Computed values

Task: estimate the TM result for Bi substituting for Hf in HfTi4N5 (I4/mmm) (1 in 5) (remark: doubtful: it includes the strain energy of another functional's geometry).
Answer: substitution energy 8.8 eV

Q: What does vdW-DF2 give for Cu substituting for Cr in CrSnO2 (P63/mmc) (1 in 8) (remark: doubtful: it includes the strain energy of another functional's geometry)?
A: The substitution energy is 3.6 eV.

Task: estimate the HSE06 result for Ga_{Al} in cubic Sc6Al2CO (Fm-3m) (1 in 8).
Answer: substitution energy -0.4 eV

Q: What does rVV10 give for Ce_{Hf} in monoclinic HfSe3 (hafnium triselenide) (P2_1/m) (1 in 8)?
A: The substitution energy is -0.9 eV.

Q: What does PBEsol give for Mn substituting for Hf in MgHfPd2 (Fm-3m) (1 in 8)?
A: The substitution energy is 1.4 eV.

Q: What does MACE-MPA-0 (machine-learned potential) give for S_{N} (next to 6 V) in rhombohedral ZrTi2V2N5 (R-3m) (1 in 20)?
A: The substitution energy is 0.7 eV.

Task: estimate the r²SCAN+D3(BJ)-ATM result for Br substituting for O in rutile SnO2 (P42/mnm) (1 in 16).
Answer: substitution energy 5.3 eV

Task: estimate the r²SCAN+rVV10+SOC result for Y_{La} (site 2 of 2) in monoclinic La3Co2Ni4 (C2/m) (1 in 9).
Answer: substitution energy -0.3 eV

Q: What does r2SCAN give for Sc substituting for Ag in AgAlTe2 (I-42d) (1 in 10)?
A: The substitution energy is 0.2 eV.

Task: estimate the r2SCAN result for Hg_{Al} (next to 9 Al and 3 Mo) in rhombohedral MoAl5 (R-3c) (1 in 40).
Answer: substitution energy 1.3 eV

Task: estimate the SevenNet-0+D3(BJ) (machine-learned potential) result for Cl_{O} (5-fold site) in orthorhombic cadmium orthostannate (1 in 16).
Answer: substitution energy 1.7 eV

Q: What does r²SCAN+rVV10 give for Zn_{Al} in monoclinic Ga5AlAs5Sb (Pm) (1 in 4)?
A: The substitution energy is 0.9 eV.

Task: estimate the r2SCAN result for N_{S} (next to 2 Mo and 1 Ta) in a sheet of TaMoS2Se2 (1 in 12).
Answer: substitution energy 1.7 eV

Task: estimate the PET-OMat-S (machine-learned potential) result for Sn_{Ge} in hexagonal Zr5Ge3 (P6_3/mcm) (1 in 12).
Answer: substitution energy 0.8 eV

Q: What does HSE06 give for Al_{Sn} (next to 2 Ag, 6 Cu and 4 Ni) in monoclinic Ni4AgCu4Sn3 (Cm) (1 in 9)?
A: The substitution energy is -0.7 eV.

Task: estimate the PBEsol result for N_{C} (next to 2 Nb and 2 Si) in monoclinic NbSi2C3 (Cm) (1 in 15).
Answer: substitution energy -2.1 eV

Q: What does HSE06 give for Ge substituting for In in MgLaZn2In (I-4m2) (1 in 5)?
A: The substitution energy is -0.1 eV.

Task: estimate the HSE06+D3(BJ) result for Ge_{S} in β-gallium(II) sulfide (P6_3/mmc) (1 in 16) (remark: doubtful: it includes the strain energy of another functional's geometry).
Answer: substitution energy 3.7 eV

Q: What does LDA give for Sb_{Mg} in güggenite (MgCu2O3) (1 in 8) (remark: doubtful: it includes the strain energy of another functional's geometry)?
A: The substitution energy is 4.2 eV.

Task: estimate the PET-OMat-S (machine-learned potential) result for Al_{Ti} (site 1 of 2) in trigonal HfTi4Se8Te2 (P-3m1) (1 in 12) (remark: doubtful: it includes the strain energy of another functional's geometry).
Answer: substitution energy 1.7 eV

Q: What does PBEsol give for Ni_{Ge} in chalcopyrite magnesium germanium arsenide (1 in 8)?
A: The substitution energy is 1.5 eV.

Q: What does PBEsol give for Bi_{Sn} in tetragonal MgGa2SnN4 (I-42m) (1 in 4) (remark: doubtful)?
A: The substitution energy is 2.6 eV.

Q: What does PET-OMat-S (machine-learned potential) give for B_{C} in cubic Ni3AuC (Pm-3m) (1 in 7)?
A: The substitution energy is -0.4 eV.

Task: estimate the LDA result for Ga substituting for Ru in RuB2 (Pmmn) (1 in 8) (remark: doubtful: it includes the strain energy of another functional's geometry).
Answer: substitution energy 3.4 eV

Task: estimate the GAM result for Ru_{Ir} in rhombohedral Ir2CoGa4 (R-3m) (1 in 8) (remark: doubtful: it includes the strain energy of another functional's geometry).
Answer: substitution energy 0.5 eV

Q: What does r2SCAN give for Ge_{As} (site 6 of 6) in triclinic InGa3Al2As6 (P1) (1 in 12)?
A: The substitution energy is 1.9 eV.

Task: estimate the r2SCAN result for Cd substituting for Ga (site 1 of 5) in Ga5AlN5As (P3m1) (1 in 20) (remark: doubtful).
Answer: substitution energy 1.4 eV

Q: What does r²SCAN+SOC give for Sb_{Ge} (site 2 of 3) in orthorhombic Sr2Pd3InGe4 (C222) (1 in 12) (remark: doubtful: it includes the strain energy of another functional's geometry)?
A: The substitution energy is -0.1 eV.

Task: estimate the rVV10 result for Te_{W} in tungstenite (tungsten disulphide) (P6_3/mmc) (1 in 8).
Answer: substitution energy 5.9 eV

Q: What does rVV10 give for Br_{Se} (site 4 of 4) in orthorhombic ZrSnSe4 (Cmc2_1) (1 in 24)?
A: The substitution energy is -0.7 eV.

Q: What does r2SCAN give for Sc_{Nb} in tetragonal Nb2Pd9Bi (P4/mmm) (1 in 4)?
A: The substitution energy is -2.4 eV.

Task: estimate the r2SCAN result for Li_{Ag} (12-fold site) in monoclinic YAg8Al4 (C2/m) (1 in 16) (remark: doubtful: it includes the strain energy of another functional's geometry).
Answer: substitution energy -0.2 eV